YInNb2O8 in P2 by LDA => conduction-band effective mass 1.85 mₑ
tetragonal CdBeGe$_2$P$_4$ in No. 82 by r²SCAN => conduction-band effective mass 0.27 mₑ
tetragonal SnMgK$_2$S$_4$ in No. 121 by TM => conduction-band effective mass 0.42 mₑ
trigonal BiCdLiF$_6$ in No. 143 by HSE06 => conduction-band effective mass 0.91 mₑ
CdPtH6 in R-3 by r²SCAN => conduction-band effective mass 0.34 mₑ
KMg2Cd2Bi3 in R-3m by HISS (remark: doubtful: the gap is so narrow that the bands may be inverted) => conduction-band effective mass 0.02 mₑ
tetragonal Bi$_2$Li$_2$O$_2$SSe in No. 99 by r2SCAN+rVV10 => conduction-band effective mass 0.28 mₑ
cubic BiNaK$_2$ in No. 216 by mBEEF => conduction-band effective mass 0.07 mₑ
trigonal K$_2$TeO$_3$ in No. 150 by TASK => conduction-band effective mass 1.47 mₑ
tetragonal MoLu$_2$O$_6$ in No. 121 by rev-vdW-DF2+U => conduction-band effective mass 2.78 mₑ
rhombohedral TlKI$_2$ in No. 160 by r2SCAN+SOC => conduction-band effective mass 0.43 mₑ
ScCu2GaO4 in P-3m1 by r²SCAN => conduction-band effective mass 0.49 mₑ
B3PAsSb in P3m1 by r2SCAN+SOC => conduction-band effective mass 0.32 mₑ
Sr2ScTaO6 in P4/mmm by PBEsol => conduction-band effective mass 0.57 mₑ
Cs3KAu2P2 in Pm by r2SCAN+D4 => conduction-band effective mass 0.43 mₑ
AgMg2GaSe4 in I-42m by WC => conduction-band effective mass 0.13 mₑ